MgPt3S6O24 (R3), at 300 K by r²SCAN → lattice thermal conductivity within one 100 nm grain (a) 1.1 W/(m K), lattice thermal conductivity within one 100 nm grain (b) 1.1 W/(m K), lattice thermal conductivity within one 100 nm grain (c) 0.95 W/(m K)
ordered Sr0.5Ca0.5CO3 (Pmc2_1), at 300 K by r²SCAN → lattice thermal conductivity within one 100 nm grain (a) 1.4 W/(m K), lattice thermal conductivity within one 100 nm grain (b) 1.6 W/(m K), lattice thermal conductivity within one 100 nm grain (c) 1.7 W/(m K)
Rb2CuV2O12P2 (P2_1/c), at 300 K by r²SCAN → lattice thermal conductivity within one 100 nm grain (a) 0.79 W/(m K)
BeKP3O9 (P2_12_12_1), at 300 K by r²SCAN → lattice thermal conductivity within one 100 nm grain (a) 1.6 W/(m K), lattice thermal conductivity within one 100 nm grain (b) 1.5 W/(m K)
CaCuP4O12 (C2/c), at 300 K by r²SCAN → lattice thermal conductivity within one 100 nm grain (a) 1.6 W/(m K), lattice thermal conductivity within one 100 nm grain (b) 1.9 W/(m K), lattice thermal conductivity within one 100 nm grain (c) 1.4 W/(m K)
Tb2CoS2O14Te2 (P-1), at 300 K by r²SCAN+U → lattice thermal conductivity within one 100 nm grain (a) 2.3 W/(m K), lattice thermal conductivity within one 100 nm grain (b) 1.5 W/(m K), lattice thermal conductivity within one 100 nm grain (c) 1.5 W/(m K)
C6H4Cl2N2NiO (P2/c), at 300 K by r²SCAN+rVV10 → lattice thermal conductivity within one 100 nm grain (a) 3.4 W/(m K), lattice thermal conductivity within one 100 nm grain (b) 0.70 W/(m K), lattice thermal conductivity within one 100 nm grain (c) 1.8 W/(m K)
NaBS2O8 (P2/c), at 300 K by r²SCAN → lattice thermal conductivity within one 100 nm grain (a) 0.79 W/(m K), lattice thermal conductivity within one 100 nm grain (c) 2.8 W/(m K)